{"compound": "SrSi7P10", "space_group": "P1", "method": "LMBJ", "theoretical maximum gap around the Fermi energy [eV]": 1.205, "theoretical HOMO-LUMO gap [eV]": 1.205}
{"compound": "ordered Si0.5Ge0.1Sn0.4", "space_group": "I-4m2", "system": "neutral silicon antisite on the tin site (site 1 of 2), 30 atoms per supercell", "method": "GW (G0W0@r2SCAN)", "theoretical maximum gap around the Fermi energy [eV]": 0.705, "theoretical HOMO-LUMO gap [eV]": 0.705}
{"compound": "La2BaO4", "space_group": "Cmcm", "method": "DD-RSH-CAM", "theoretical maximum gap around the Fermi energy [eV]": 5.253, "theoretical HOMO-LUMO gap [eV]": 5.253}
{"compound": "Sr2H3NO6", "space_group": "P-62m", "method": "sX-LDA", "theoretical maximum gap around the Fermi energy [eV]": 4.925, "theoretical HOMO-LUMO gap [eV]": 4.925}
{"compound": "V2CaO6", "space_group": "C2/m", "method": "AM05", "theoretical maximum gap around the Fermi energy [eV]": 2.850, "theoretical HOMO-LUMO gap [eV]": 2.850}
{"compound": "Pb8SSe3Te4", "space_group": "R-3m", "system": "neutral Pb vacancy (next to 3 Se and 3 Te), 32-atom cell", "method": "r²SCAN", "theoretical maximum gap around the Fermi energy [eV]": 0.841, "theoretical HOMO-LUMO gap [eV]": 0.000}
{"compound": "Bi2SrO6", "space_group": "P6_3/mcm", "method": "MS0", "theoretical maximum gap around the Fermi energy [eV]": 1.587, "theoretical HOMO-LUMO gap [eV]": 1.587, "measured": "Bi2SrO6 (PbSb2O6 type, P-31m): band gap = 1.93 eV"}
{"compound": "Bi2InSb3Te9", "space_group": "P3m1", "method": "r2SCAN+rVV10", "theoretical maximum gap around the Fermi energy [eV]": 0.222, "theoretical HOMO-LUMO gap [eV]": 0.222}
{"compound": "CuInSiTe4", "space_group": "I-4", "method": "HSE", "theoretical maximum gap around the Fermi energy [eV]": 1.838, "theoretical HOMO-LUMO gap [eV]": 1.838}
{"compound": "Li9NS3", "space_group": "Pm-3m", "system": "neutral Li vacancy (8-fold site), 52-atom cell", "method": "PBEsol+D3(BJ)", "theoretical maximum gap around the Fermi energy [eV]": 2.585, "theoretical HOMO-LUMO gap [eV]": 0.000}
{"compound": "ordered Cd0.4Zn0.6Te", "space_group": "Cm", "system": "neutral hydrogen at an interstitial site, 30 atoms per supercell", "method": "HSE", "theoretical maximum gap around the Fermi energy [eV]": 1.184, "theoretical HOMO-LUMO gap [eV]": 1.184, "net spin magnetisation per cell [μ_B]": 1, "measured": "Cd0.4Zn0.6Te (alloy, zinc blende, F-43m): optical gap = 1.7 eV (film, direct; thermally evaporated, annealed at 400 C in Ar, UV-VIS-NIR spectroscopy)"}
{"compound": "Sn3In2S7", "space_group": "P2_1/m", "system": "neutral vacancy on the sulfur sublattice (site 2 of 7), 48 atoms per supercell", "method": "r²SCAN", "theoretical maximum gap around the Fermi energy [eV]": 0.778, "theoretical HOMO-LUMO gap [eV]": 0.778}
{"compound": "Pd2SeS3", "space_group": "Pc", "system": "neutral Se vacancy, 24-atom cell", "method": "HSE", "theoretical maximum gap around the Fermi energy [eV]": 0.530, "theoretical HOMO-LUMO gap [eV]": 0.530}
{"compound": "stannite HgCu2GeS4", "system": "bismuth atom occupying a germanium lattice site, 1-in-4 replacement", "method": "HSE", "theoretical maximum gap around the Fermi energy [eV]": 0.786, "theoretical HOMO-LUMO gap [eV]": 0.000, "measured": "undoped HgCu2GeS4 (high-temperature orthorhombic, Pmn21): band gap = 1.6 eV"}
{"compound": "HgMgSi2As4", "space_group": "I-4", "system": "antimony atom occupying a silicon lattice site (site 2 of 2), 1-in-16 replacement", "method": "HSE", "theoretical maximum gap around the Fermi energy [eV]": 1.179, "theoretical HOMO-LUMO gap [eV]": 0.000}
{"compound": "VAg2AsO6", "space_group": "P-1", "system": "niobium atom occupying a vanadium lattice site, 1-in-4 replacement", "method": "r²SCAN", "theoretical maximum gap around the Fermi energy [eV]": 1.660, "theoretical HOMO-LUMO gap [eV]": 1.660}